Formula; Symmetry; Theory; Bulk modulus [GPa]
hexagonal Ti2MgC; P6_3/mmc; r2SCAN; 103
tetragonal Cs3SbBr6; P4_2/m; r²SCAN+rVV10; 16
monoclinic TlSbSe2; P2_1/m; r²SCAN+rVV10; 32
tetragonal InIr4Ca2Ge3; P-4m2; r2SCAN; 141
C11H8Cl2N2OZn; C2/c; r²SCAN+rVV10; 15
orthorhombic YMO; Pnma; r²SCAN+U; 172
Bi2MgIrO6; P21/c; r2SCAN; 106
rhombohedral ErNaS2; R-3m; r2SCAN; 52
monoclinic AlMgF5; C2/c; r2SCAN; 96
antiperovskite Mn3IrN; Pm-3m; r2SCAN; 174
trigonal Ta10Ge6C; P-31m; r2SCAN; 219
cubic CoFeHfSc; F-43m; r2SCAN; 124
tetragonal Pt3MnLa2Ge4; P-4m2; r2SCAN; 122
Mg2ZrNi; P4mm; r2SCAN; 63
L12 ZrIr3; Pm-3m; r2SCAN; 290
tetragonal BiScCa; P4/nmm; r²SCAN+rVV10; 47
tetragonal InHg2AgTe4; I-42m; r²SCAN+rVV10; 44
cubic cesium nickel hexacyanoferrate(II); Fm-3m; r2SCAN; 65
hexagonal Ti4C2BiAs; P-6m2; r2SCAN; 145
tetragonal InAu6Cu; P4/mmm; r2SCAN; 139
orthorhombic PrBS3; Pna2_1; r2SCAN; 59
tetragonal GaAu4La5; P4/mmm; r2SCAN; 68
tetragonal PtCa3Ba; I4mm; r²SCAN+rVV10; 21
hexagonal InRhSm; P-62m; r2SCAN; 103
monoclinic Nb2RbPS10; Pc; r2SCAN; 16
rhombohedral InMgBi2O6; R3; r2SCAN; 117
cubic Sn4Rh4Ba3; I-43m; r2SCAN; 76
TiGaAl2; I4/mmm; r2SCAN; 115
(NH4)2C2O4·H2O; P21212; r²SCAN+rVV10; 31
Mg4Pd2Cu; R-3m; r2SCAN; 75
hexagonal Ti2CSb; P6_3/mmc; r2SCAN; 146
cubic GaIrCoHf; F-43m; r2SCAN; 199